rev-vdW-DF2 run on GeO8Pb5 (P-1), (001) plane strained biaxially by +2% finished: elastic strain energy = 4.688 meV per atom, direction-averaged in-plane stress σ_ip (positive for tension) = 2.359 GPa
HSE run on Ir6TiV (P-6m2) finished: DOS within ~0.2 eV of E_F = 0.339 states/eV per atom